Simulation summary

r2SCAN gives NiAuIn2 (P-3m1) a modulus of rigidity (G) of 27.7 GPa, a Young's modulus E of 76.0 GPa, a Poisson ratio of 0.37, a ρ of 10.2 g/cm3, an incompressibility K of 97.1 GPa and a universal elastic anisotropy index of 2.1.